Simulation summary

Formula	Symmetry	System	Theory	Remark	Result
aqueous-phase Si–N bond cleavage by H2O in the silicon nitride model cluster Si(NH2)2F-N(SiH3)2	-	extra explicit H2O: 3, medium: pure water, mechanism: associative	LC-ωPBE-D3(BJ)/SMD//B3LYP-D4	this method missed its lab check	Gibbs energy of the fourth transition state relative to the separated reactants (Si-O forms and H transfer, 25 °C) 34.3 kJ/mol; Gibbs free energy of the fourth intermediate (adduct) relative to the separated reactants at 25 °C -49.1 kJ mol⁻¹; Gibbs free energy of the fifth intermediate (adduct) relative to the separated reactants at 25 °C 14.4 kJ mol⁻¹; Gibbs energy of the sixth transition state relative to the separated reactants (H transfer, 25 °C) 20.3 kJ/mol; G(Int6, adduct) − G(separated reactants) at 25 °C 16.8 kJ mol⁻¹; Gibbs free energy of the product complex relative to the separated reactants at 25 °C -45.3 kJ mol⁻¹
surface reaction CH3CH_ads → CH3C_ads + H_ads on single-crystal Ru(10-15)	-	-	harmonic transition-state theory on r2SCAN+rVV10//rev-vdW-DF2	the same calculation in rev-vdW-DF2 missed its lab check on barriers	log10 k_fwd (s⁻¹) at 200 °C 10.8; log10 k_fwd (s⁻¹) at 300 °C 11.2; log10 k_fwd (s⁻¹) at 400 °C 11.4; log10 of the site-normalized backward rate constant in s⁻¹ at unit coverages, 300 °C 4.3
amorphous SiO2 with a surface Si-CH3 density of 4.1 nm⁻²	-	etch step (*O)2Si(CH3)2 + HCl(g) → (*O)2SiCl(CH3) + CH4(g) (HCl replacing CH3), site: Si, initial bonds: O 1.64 Å, O 1.65 Å, C 1.84 Å, C 1.85 Å, bond broken: 1.84 Å, cell area: 1.45 nm²	HSE06-D3(BJ)//r2SCAN+rVV10 with a ωB97M-V cluster correction	not checked against measurements; may include the release of crowding strain; one patch of a glass that a learned potential made; one site of one small amorphous model	ΔE_rxn with reactants and products at infinite separation -1.27 eV; relative energy of the adsorbed product state (separated reactants = 0) -1.52 eV; desorption energy of the gas-phase product 0.24 eV
180° domain wall on the (110) plane in tetragonal BaTiO3	-	at -1.5% biaxial strain perpendicular to the polar axis	HSE06 on r2SCAN+rVV10 geometries	not checked against measurements; may not be converged with the cell's length	domain-wall migration barrier per unit area 71.5 mJ/m²
amorphous InGaZnO4 with one added Cu atom	-	mean of per-cell minimum-energy sites	DFT (r2SCAN)	not checked against measurements; a learned potential made the glass	(2+/1+) level relative to the valence band maximum 1.09 eV
wurtzite AlN	P63mc	Mn migration by the interstitial mechanism, path: the lowest for long-range travel within one plane, charge +2	DFT (r2SCAN)	a rival form or path lies close; the supercell may bias an open shell's anisotropy; not checked against measurements	migration barrier at a hydrostatic volumetric strain of -1.5% 1.304 eV; migration barrier at a hydrostatic volumetric strain of +1.5% 1.213 eV; diffusion barrier at -2% equibiaxial strain in the (001) plane 1.078 eV; diffusion barrier at +2% equibiaxial strain in the (001) plane 1.404 eV; migration energy at -1% strain under uniaxial stress along [100], most favorable orientation 1.242 eV; migration energy at +1% strain under uniaxial stress along [100], most favorable orientation 1.294 eV
the reaction Ta(CH3)3Cl* + Al(CH3)2Cl2* → Ta(CH3)4Cl* + Al(CH3)Cl2* on Al-terminated Al3Ta(110)	-	-	r2SCAN+rVV10//rev-vdW-DF2	this method puts whole depositions too far uphill	reaction energy at infinite separation of the adsorbed species 0.30 eV
wurtzite GaN	P63mc	Ca on Ga's site, net spin 1 μB at charge 0 and 0 μB at charge -1	hybrid DFT (HSE06)	such values missed their lab check	effective phonon energy ħΩ in charge state 0, along the 0/-1 configuration coordinate 30 meV; reorganisation energy λ for q = -1, starting at the q = 0 equilibrium geometry 0.63 eV; Huang–Rhys factor S for relaxation in charge state -1 from the geometry of charge state 0 16; effective phonon energy ħΩ in charge state -1, along the 0/-1 configuration coordinate 34 meV; free-to-bound emission linewidth at 0 K (electron capture in charge state 0) 0.41 eV
clean Si(001)-2×1 with rebonded SB steps	-	reaction PH3(g) → PH2* + H* (dissociative adsorption) at two neighbouring rebonded atoms at a step's foot (bare Si and bare Si), 4.73 nm² cell	HSE06-D3(BJ)//r2SCAN+rVV10	r2SCAN+rVV10 missed its lab check on barriers; a structure isn't fully relaxed; other bonds change too; the steps were kept buckled, though a level form with spins is lower in some methods	reverse activation energy 1.38 eV
amorphous InGaZnO4 with an areal OH density of 6.9 groups/nm²	-	reaction O-SiH2(NHtBu)* + H2O → O-SiH2(OH)* + tBuNH2 (co-reactant's ligand exchange; following O-H* + SiH2(NHtBu)2 → O-SiH2(NHtBu)* + tBuNH2; the grafted Si is bonded to one O of the surface), 1.16 nm² simulation cell	transition-state theory on rev-vdW-DF2//r2SCAN+rVV10	r2SCAN+rVV10 missed its lab check on barriers; one patch of a glass that a learned potential made	log10 of the reaction rate per free site in s⁻¹ from the gas at 1 Torr and 100 °C 3.5; log10 of the reaction rate per free site in s⁻¹ from the gas at 1 Torr and 200 °C 3.0; log10 of the reaction rate per free site in s⁻¹ from the gas at 1 Torr and 300 °C 2.7; log10 of the reaction rate per free site in s⁻¹ from the gas at 1 Torr and 400 °C 2.5; log10[k(100 °C)/s⁻¹], starting from the adsorbed state 7.5; log10[k(200 °C)/s⁻¹], starting from the adsorbed state 8.5
hydroxylated anatase TiO2(001) with 4.7 terminal OH/nm² after adsorption of 3.1 HF/nm²	-	removal of one surface atom as H2O(g), in-plane supercell area: 1.28 nm2	HSE06//r2SCAN+rVV10	not checked against measurements; an upper bound	energy of removal at the most favourable site found, using surface ligands where any are needed 0.65 eV
substrate-free 1L 2H-MoS2 with one Li adatom	-	-	rev-vdW-DF2	depends on the cell's size; a carrier spreads over the cell; such values missed their lab check	(1+/0) level relative to the valence band maximum 1.34 eV; donor ionization energy (1+/0) 0.38 eV; charge-state transition energy E(+1/0) on the absolute vacuum scale -4.82 eV
Pb-substituted Ruddlesden-Popper Sr3Ti2O7 (2 Pb on Sr sites per 2 f.u.)	-	lowest arrangement found, stress-free, space group P-1, the ideal Ruddlesden-Popper cell's axes a ≤ b, single domain at 0 K and fixed strain	r2SCAN+rVV10 with PBEsol's Born charges and ε∞	this method missed its lab check	lowest principal value of the static dielectric constant κ 50.5; median eigenvalue of the static permittivity tensor ε_s 61.2; largest principal component of the total (electronic + ionic) static dielectric tensor 148
β-Ga2O3	-	Ni-for-Ga substitution, octahedral Ga site, charge -1, 2 unpaired electrons, no free-carrier scattering, 1e20 defects/cm³	HSE06 (partly with r2SCAN force constants) + T-matrix and Boltzmann transport	the same calculation in r2SCAN missed its lab check on dopants that give free carriers; the defect's scattering is probably a little low; leaves out scattering by the defect's spin or reorientation	average rate of phonon scattering by defects at 1.5 THz from bond-stiffness changes alone 0.19 ns⁻¹; average rate of phonon scattering by defects at 2 THz from bond-stiffness changes alone 0.77 ns⁻¹; average rate of phonon scattering by defects at 3 THz from bond-stiffness changes alone 3.4 ns⁻¹; average rate of phonon scattering by defects at 4 THz from bond-stiffness changes alone 15 ns⁻¹; average rate of phonon scattering by defects at 6 THz from bond-stiffness changes alone 20 ns⁻¹
monoclinic ZrO2	P21/c, monoclinic	Be-for-Zr substitution, charge -2, atom: O with 3 Zr at 2.06 to 2.15 Å, 2.4 Å from the defect	r2SCAN ΔSCF	such values missed their lab check	ΔE_B(O 1s) relative to the same site in the perfect lattice -0.99 eV; O 1s BE shift referenced to the mean over O sites in the pristine host -0.77 eV; O 1s BE shift due to initial-state effects, relative to the same lattice site in the pristine bulk -0.95 eV; core-hole screening component of the oxygen 1s XPS chemical shift vs. the same crystallographic site in the defect-free crystal -0.04 eV
AlN (wurtzite), In content 33.3% of cation sites	-	(0001) film, biaxial strain ε = 0%, one Al32In16N48 quasirandom cell, lowest-lying unconstrained +P to −P path found, 48 f.u.	DFT (r2SCAN)	not checked against measurements	transition-state energy for polarization switching, relative to the initial polar state 89.2 meV per formula unit